Simulation summary

rhombohedral Sn₅C₄O [No. 166]
functional: PBEsol
density of states within about 0.2 eV of the Fermi level: 0.193 states/eV per atom
shear modulus (Hill average): 51.28 GPa
Young's modulus (Hill average): 136.9 GPa
elastic constant C11: 272.6 GPa
elastic constant C12: 82.99 GPa
elastic constant C13: 63.45 GPa